Calculated properties

O-covered TiN(111) (1 ML O in the sites the next N layer would occupy), 1/3 of the O carrying H, reaction O-H* + RuO4 → O* and (RuO4·H)*, surface cell area 0.93 nm² by optB88-vdW//r²SCAN+rVV10 (remark: not checked against measurements) -> reaction energy (from the separated reactants to the adsorbed products) -4.08 eV